First-principles data

| Crystal | Symmetry | Method | Remark | Formation energy from the elements [eV per atom] | observed |
|---|---|---|---|---|---|
| ScInGaAl3P6 | P3 | PET-OMat-S+D3(BJ) (machine-learned potential) | - | -0.50 | - |
| La₂HfZrO₇ | Cm | LDA | doubtful: it includes the strain energy of another functional's geometry | -3.71 | - |
| beryllium oxide | Fm3̄m | MACE-MPA-0 (machine-learned potential) | - | -2.39 | BeO (hexagonal, P63mc): formation enthalpy -610.9 kJ/mol (293 K) |
| Al₃As₂Sb | P3m1 | MS2 | - | -0.43 | - |
| CsSrCO3F | P-6m2 | PBEsol+D3(BJ) | - | -2.53 | - |
| Cd2HgZnSe4 | Amm2 | r2SCAN | - | -0.64 | - |
| Ag₂CdSnS₂Se₂ | Fmm2 | HSE06 | - | -0.45 | - |
| RbBTiO₄ | F4̄3m | SCAN | - | -2.90 | - |
| Ga6P3As2Sb | P3m1 | PBEsol | - | -0.28 | - |
| CaBi₂O₆ | P3̄1m | WC | doubtful: it includes the strain energy of another functional's geometry | -1.39 | - |
| Nb₂VCu | Ama2 | SevenNet-0 (machine-learned potential) | - | 0.14 | - |
| TeSe₂ | P4₁2₁2 | PET-OMat-S (machine-learned potential) | - | 0.09 | - |